Calculated properties

r2SCAN meta-GGA run on Y4RhAl (F-43m) (remark: metallic, and in good metals electrons carry most of the heat) finished: B/G ratio = 2.05, longitudinal sound velocity = 4.56 km s⁻¹, transverse sound velocity = 2.48 km s⁻¹, Debye-averaged speed of sound = 2.77 km s⁻¹, Debye temperature = 279 K, lower limit of lattice thermal conductivity = 0.61 W/mK
r2SCAN meta-GGA run on HfTaMn2 (P4/mmm) (remark: metallic, and in good metals electrons carry most of the heat) finished: B/G ratio = 2.29, longitudinal sound velocity = 4.92 km s⁻¹, transverse sound velocity = 2.58 km s⁻¹, Debye-averaged speed of sound = 2.89 km s⁻¹, Debye temperature = 350 K, lower limit of lattice thermal conductivity = 0.93 W/mK
r²SCAN+rVV10 run on Y2MgSb4 (P-4m2) (remark: metallic, and in good metals electrons carry most of the heat) finished: B/G ratio = 1.85, longitudinal sound velocity = 4.21 km s⁻¹, transverse sound velocity = 2.36 km s⁻¹, Debye-averaged speed of sound = 2.63 km s⁻¹, Debye temperature = 258 K, lower limit of lattice thermal conductivity = 0.54 W/mK
r2SCAN meta-GGA run on EuB4O7 (Pmn21) finished: B/G ratio = 1.25, longitudinal sound velocity = 8.16 km s⁻¹, transverse sound velocity = 5.08 km s⁻¹, Debye-averaged speed of sound = 5.59 km s⁻¹, Debye temperature = 820 K, lower limit of lattice thermal conductivity = 2.5 W/mK
r2SCAN meta-GGA run on NiAs-type CrSe (remark: metallic, and in good metals electrons carry most of the heat) finished: B/G ratio = 3.78, longitudinal sound velocity = 4.51 km s⁻¹, transverse sound velocity = 1.99 km s⁻¹, Debye-averaged speed of sound = 2.25 km s⁻¹, Debye temperature = 250 K, lower limit of lattice thermal conductivity = 0.66 W/mK
r²SCAN+rVV10 run on Cu3P2S8 (P-3m1) finished: B/G ratio = 1.55, longitudinal sound velocity = 3.56 km s⁻¹, transverse sound velocity = 2.09 km s⁻¹, Debye-averaged speed of sound = 2.32 km s⁻¹, Debye temperature = 251 K, lower limit of lattice thermal conductivity = 0.57 W/mK
r²SCAN+rVV10 run on TaV3Se8 (R-3m) (remark: metallic, and in good metals electrons carry most of the heat) finished: B/G ratio = 2.05, longitudinal sound velocity = 3.10 km s⁻¹, transverse sound velocity = 1.68 km s⁻¹, Debye-averaged speed of sound = 1.88 km s⁻¹, Debye temperature = 200 K, lower limit of lattice thermal conductivity = 0.46 W/mK
r²SCAN+rVV10 run on C12H12CdCl2N2O2 (P-1) finished: B/G ratio = 1.81, longitudinal sound velocity = 4.26 km s⁻¹, transverse sound velocity = 2.40 km s⁻¹, Debye-averaged speed of sound = 2.67 km s⁻¹, Debye temperature = 375 K, lower limit of lattice thermal conductivity = 1.1 W/mK
r2SCAN meta-GGA run on Ti2Mn2Rh2GeSi (P-4m2) finished: B/G ratio = 1.85, longitudinal sound velocity = 6.92 km s⁻¹, transverse sound velocity = 3.88 km s⁻¹, Debye-averaged speed of sound = 4.32 km s⁻¹, Debye temperature = 549 K, lower limit of lattice thermal conductivity = 1.5 W/mK
r2SCAN meta-GGA run on Ba2Pt5P (I4mm) (remark: metallic, and in good metals electrons carry most of the heat) finished: B/G ratio = 2.82, longitudinal sound velocity = 3.75 km s⁻¹, transverse sound velocity = 1.84 km s⁻¹, Debye-averaged speed of sound = 2.07 km s⁻¹, Debye temperature = 218 K, lower limit of lattice thermal conductivity = 0.52 W/mK
r2SCAN meta-GGA run on CaMgTi2O6 (C2/c) finished: B/G ratio = 2.37, longitudinal sound velocity = 6.06 km s⁻¹, transverse sound velocity = 3.15 km s⁻¹, Debye-averaged speed of sound = 3.52 km s⁻¹, Debye temperature = 452 K, lower limit of lattice thermal conductivity = 1.3 W/mK
r2SCAN meta-GGA run on VSbO4 (P2_1/c) finished: B/G ratio = 1.98, longitudinal sound velocity = 7.83 km s⁻¹, transverse sound velocity = 4.30 km s⁻¹, Debye-averaged speed of sound = 4.79 km s⁻¹, Debye temperature = 641 K, lower limit of lattice thermal conductivity = 1.8 W/mK
r²SCAN+U run on ZnNiPtO4 (Imma) finished: B/G ratio = 2.92, longitudinal sound velocity = 5.58 km s⁻¹, transverse sound velocity = 2.71 km s⁻¹, Debye-averaged speed of sound = 3.04 km s⁻¹, Debye temperature = 408 K, lower limit of lattice thermal conductivity = 1.2 W/mK
r2SCAN meta-GGA run on Sr3Ga3N5 (P-1) finished: B/G ratio = 2.11, longitudinal sound velocity = 5.61 km s⁻¹, transverse sound velocity = 3.03 km s⁻¹, Debye-averaged speed of sound = 3.38 km s⁻¹, Debye temperature = 405 K, lower limit of lattice thermal conductivity = 1.1 W/mK
r2SCAN meta-GGA run on black dioptase (CuSiO3) (R-3) finished: B/G ratio = 2.55, longitudinal sound velocity = 6.74 km s⁻¹, transverse sound velocity = 3.42 km s⁻¹, Debye-averaged speed of sound = 3.83 km s⁻¹, Debye temperature = 457 K, lower limit of lattice thermal conductivity = 1.2 W/mK
r²SCAN+U run on AlVO3 (P2_1/m) finished: B/G ratio = 1.80, longitudinal sound velocity = 7.86 km s⁻¹, transverse sound velocity = 4.44 km s⁻¹, Debye-averaged speed of sound = 4.94 km s⁻¹, Debye temperature = 665 K, lower limit of lattice thermal conductivity = 1.9 W/mK
r²SCAN+U run on Ba3CoSb2O9 (P-3m1) finished: B/G ratio = 1.72, longitudinal sound velocity = 5.98 km s⁻¹, transverse sound velocity = 3.42 km s⁻¹, Debye-averaged speed of sound = 3.80 km s⁻¹, Debye temperature = 472 K, lower limit of lattice thermal conductivity = 1.2 W/mK
r2SCAN meta-GGA run on Ti2NbPd (P4/mmm) (remark: metallic, and in good metals electrons carry most of the heat) finished: B/G ratio = 2.88, longitudinal sound velocity = 5.47 km s⁻¹, transverse sound velocity = 2.67 km s⁻¹, Debye-averaged speed of sound = 3.00 km s⁻¹, Debye temperature = 351 K, lower limit of lattice thermal conductivity = 0.93 W/mK
r2SCAN meta-GGA run on Ba2Mg3Zn2 (C2/m) (remark: metallic, and in good metals electrons carry most of the heat) finished: B/G ratio = 2.16, longitudinal sound velocity = 3.34 km s⁻¹, transverse sound velocity = 1.79 km s⁻¹, Debye-averaged speed of sound = 2.00 km s⁻¹, Debye temperature = 192 K, lower limit of lattice thermal conductivity = 0.40 W/mK
r²SCAN+rVV10 run on Y5Sb3S (P6_3/mcm) (remark: metallic, and in good metals electrons carry most of the heat) finished: B/G ratio = 1.59, longitudinal sound velocity = 4.85 km s⁻¹, transverse sound velocity = 2.84 km s⁻¹, Debye-averaged speed of sound = 3.15 km s⁻¹, Debye temperature = 320 K, lower limit of lattice thermal conductivity = 0.68 W/mK
r²SCAN+rVV10 run on Hg2SnGeAs4 (I-4) (remark: metallic, and in good metals electrons carry most of the heat) finished: B/G ratio = 2.21, longitudinal sound velocity = 3.74 km s⁻¹, transverse sound velocity = 1.99 km s⁻¹, Debye-averaged speed of sound = 2.22 km s⁻¹, Debye temperature = 222 K, lower limit of lattice thermal conductivity = 0.48 W/mK
r2SCAN meta-GGA run on Ba2AuSi3 (Fmmm) (remark: metallic, and in good metals electrons carry most of the heat) finished: B/G ratio = 1.41, longitudinal sound velocity = 4.55 km s⁻¹, transverse sound velocity = 2.75 km s⁻¹, Debye-averaged speed of sound = 3.04 km s⁻¹, Debye temperature = 304 K, lower limit of lattice thermal conductivity = 0.63 W/mK
r2SCAN meta-GGA run on MgHfF6 (Fm-3m) finished: B/G ratio = 2.04, longitudinal sound velocity = 5.73 km s⁻¹, transverse sound velocity = 3.12 km s⁻¹, Debye-averaged speed of sound = 3.48 km s⁻¹, Debye temperature = 414 K, lower limit of lattice thermal conductivity = 1.1 W/mK
r2SCAN meta-GGA run on HfTi4Rh (C2/m) (remark: metallic, and in good metals electrons carry most of the heat) finished: B/G ratio = 2.08, longitudinal sound velocity = 5.34 km s⁻¹, transverse sound velocity = 2.89 km s⁻¹, Debye-averaged speed of sound = 3.23 km s⁻¹, Debye temperature = 373 K, lower limit of lattice thermal conductivity = 0.93 W/mK
r2SCAN meta-GGA run on SrSnO3 (P21/m) finished: B/G ratio = 1.80, longitudinal sound velocity = 4.70 km s⁻¹, transverse sound velocity = 2.66 km s⁻¹, Debye-averaged speed of sound = 2.96 km s⁻¹, Debye temperature = 344 K, lower limit of lattice thermal conductivity = 0.85 W/mK
r2SCAN meta-GGA run on TiMn3Pd12 (P4/mmm) (remark: metallic, and in good metals electrons carry most of the heat) finished: B/G ratio = 2.71, longitudinal sound velocity = 4.91 km s⁻¹, transverse sound velocity = 2.44 km s⁻¹, Debye-averaged speed of sound = 2.74 km s⁻¹, Debye temperature = 332 K, lower limit of lattice thermal conductivity = 0.90 W/mK
r2SCAN meta-GGA run on RbNbO3 (P4mm) finished: B/G ratio = 1.92, longitudinal sound velocity = 4.77 km s⁻¹, transverse sound velocity = 2.64 km s⁻¹, Debye-averaged speed of sound = 2.95 km s⁻¹, Debye temperature = 346 K, lower limit of lattice thermal conductivity = 0.87 W/mK
r²SCAN+rVV10 run on AgMg2SnSe4 (I-42m) (remark: metallic, and in good metals electrons carry most of the heat) finished: B/G ratio = 8.69, longitudinal sound velocity = 3.52 km s⁻¹, transverse sound velocity = 1.11 km s⁻¹, Debye-averaged speed of sound = 1.27 km s⁻¹, Debye temperature = 124 K, lower limit of lattice thermal conductivity = 0.35 W/mK
r2SCAN meta-GGA run on CaSeO4 (Cmce) finished: B/G ratio = 2.22, longitudinal sound velocity = 5.45 km s⁻¹, transverse sound velocity = 2.89 km s⁻¹, Debye-averaged speed of sound = 3.23 km s⁻¹, Debye temperature = 401 K, lower limit of lattice thermal conductivity = 1.1 W/mK
r²SCAN+U run on GaV3O8 (Cm) finished: B/G ratio = 2.39, longitudinal sound velocity = 7.37 km s⁻¹, transverse sound velocity = 3.82 km s⁻¹, Debye-averaged speed of sound = 4.28 km s⁻¹, Debye temperature = 566 K, lower limit of lattice thermal conductivity = 1.7 W/mK
r2SCAN meta-GGA run on MoAl3 (C2/m) (remark: metallic, and in good metals electrons carry most of the heat) finished: B/G ratio = 1.37, longitudinal sound velocity = 7.70 km s⁻¹, transverse sound velocity = 4.68 km s⁻¹, Debye-averaged speed of sound = 5.17 km s⁻¹, Debye temperature = 625 K, lower limit of lattice thermal conductivity = 1.6 W/mK
r2SCAN meta-GGA run on YPt4Ga6 (P-6m2) (remark: metallic, and in good metals electrons carry most of the heat) finished: B/G ratio = 4.10, longitudinal sound velocity = 4.12 km s⁻¹, transverse sound velocity = 1.77 km s⁻¹, Debye-averaged speed of sound = 2.00 km s⁻¹, Debye temperature = 232 K, lower limit of lattice thermal conductivity = 0.65 W/mK